Simulation summary

[DFT (r2SCAN)] GeCr2VSe6 (R3): electronic DOS in a window of about ±0.4 eV centered on the Fermi energy = 0.331 states/eV per atom, DOS spin polarization near EF = 37.99 %, highest spin magnetic moment among all atomic sites = 3.049 μ_B
[DFT (r2SCAN)] tetragonal N3Nb4, point defect C_N (site 2 of 2), on 1 of 15 sublattice sites: electronic DOS in a window of about ±0.4 eV centered on the Fermi energy = 0.394 states/eV per atom
[HSE06+D3(BJ)] S2Ti (P-3m1), point defect Mg_Ti, on 1 of 9 sublattice sites: electronic DOS in a window of about ±0.4 eV centered on the Fermi energy = 0.256 states/eV per atom
[DFT (PBEsol)] Fe5Ge3 (P63/mcm): electronic DOS in a window of about ±0.4 eV centered on the Fermi energy = 0.946 states/eV per atom, DOS spin polarization near EF = -56.63 %, highest spin magnetic moment among all atomic sites = 2.028 μ_B [measured: Fe5Ge3 (B8_2, P63/mmc): ordered moment 1.3 μB (for Fe, 0 K, 2a site)]
[DFT (PBEsol)] AgBaPdSn2 (Cmme), point defect Fe_Pd, on 1 of 6 sublattice sites: electronic DOS in a window of about ±0.4 eV centered on the Fermi energy = 0.557 states/eV per atom, DOS spin polarization near EF = -9.62 %, M_tot per cell = 2.117 μ_B, highest spin magnetic moment among all atomic sites = 2.157 μ_B
[OFR2] CaF2-type NiSi2, point defect Ru_Si, on 1 of 16 sublattice sites: electronic DOS in a window of about ±0.4 eV centered on the Fermi energy = 0.367 states/eV per atom
[hybrid DFT (HSE06)] Sc5GeSe5 (P-1): electronic DOS in a window of about ±0.4 eV centered on the Fermi energy = 0.202 states/eV per atom
[DFT (PBEsol)] Ba2Au2SnAs (P-6m2), Ge substituting for As, 1 in 4: electronic DOS in a window of about ±0.4 eV centered on the Fermi energy = 0.558 states/eV per atom
[DFT (r2SCAN)] CaLa3Se4 (Pm-3m), neutral point defect Ca_Se (next to 6 La), 32 atoms per supercell: electronic DOS in a window of about ±0.4 eV centered on the Fermi energy = 0.473 states/eV per atom
[r²SCAN+SOC] Au3In2Pd (C2/m): electronic DOS in a window of about ±0.4 eV centered on the Fermi energy = 0.304 states/eV per atom
[GAM] BiSc2 (P4/nmm): electronic DOS in a window of about ±0.4 eV centered on the Fermi energy = 0.907 states/eV per atom
[hybrid DFT (HSE06)] HfZr2TiSi8 (Amm2), W substituting for Zr, 1 in 8: electronic DOS in a window of about ±0.4 eV centered on the Fermi energy = 0.259 states/eV per atom
[DFT (PBEsol)] C7Nb2Ta5 (R-3m), point defect Cl_C (site 3 of 4), 4.76% Cl doping: electronic DOS in a window of about ±0.4 eV centered on the Fermi energy = 0.330 states/eV per atom
[r²SCAN+D3(BJ)] Nb6C3N (R3): electronic DOS in a window of about ±0.4 eV centered on the Fermi energy = 0.420 states/eV per atom
[hybrid DFT (HSE06)] Ca3La2 (R-3m), neutral point defect V_La, 35 atoms per supercell: electronic DOS in a window of about ±0.4 eV centered on the Fermi energy = 1.060 states/eV per atom
[optB86b-vdW] Ir7Zn (Fm-3m) (remark: doubtful): electronic DOS in a window of about ±0.4 eV centered on the Fermi energy = 0.820 states/eV per atom
[MS0] In12Y19Zr (C2): electronic DOS in a window of about ±0.4 eV centered on the Fermi energy = 0.859 states/eV per atom
[DFT (PBEsol)] Au4Ca2Ga3Sn (C222), point defect Zn_Au (site 3 of 3), on 1 of 12 sublattice sites: electronic DOS in a window of about ±0.4 eV centered on the Fermi energy = 0.404 states/eV per atom
[hybrid DFT (HSE06)] Au2BaGaMg (I-4m2), point defect Ag_Au, on 1 of 10 sublattice sites: electronic DOS in a window of about ±0.4 eV centered on the Fermi energy = 0.448 states/eV per atom
[HSE06+D3(BJ)] HfZr3Se6Te2 (P3m1), S substituting for Se (site 2 of 6), 1 in 24: electronic DOS in a window of about ±0.4 eV centered on the Fermi energy = 0.121 states/eV per atom
[AM05] Au2KTe2Tl (P-3m1), neutral point defect K_i, 24 atoms per supercell: electronic DOS in a window of about ±0.4 eV centered on the Fermi energy = 0.181 states/eV per atom
[DFT (r2SCAN)] antiperovskite MgCo3C (Pm-3m): electronic DOS in a window of about ±0.4 eV centered on the Fermi energy = 0.682 states/eV per atom, DOS spin polarization near EF = -5.84 %, highest spin magnetic moment among all atomic sites = 0.871 μ_B
[DFT (r2SCAN)] Ir2La5Sn (Fmmm), point defect Bi_Sn, on 1 of 4 sublattice sites: electronic DOS in a window of about ±0.4 eV centered on the Fermi energy = 0.900 states/eV per atom
[BEEF-vdW] IrLa (P6_3/mmc), point defect Ba_La, on 1 of 16 sublattice sites: electronic DOS in a window of about ±0.4 eV centered on the Fermi energy = 0.461 states/eV per atom